According to r2SCAN+rVV10, an F atom (bonded to In of the surface) of reacted SF6 (split into F3S (with no bond to the surface), F (on In), F (on As) and F (on Ga)) on clean In0.5Ga0.5As(110) (coverage 0.69 × 10¹⁴ cm⁻²) (remark: the alloy is an ordered stand-in; other products may be lower) has an interatomic distance of the F-In bond (adsorbate to substrate) of 2.15 Å and a perpendicular height above the outermost heavy atom of the adsorbate-free substrate of 1.2 Å.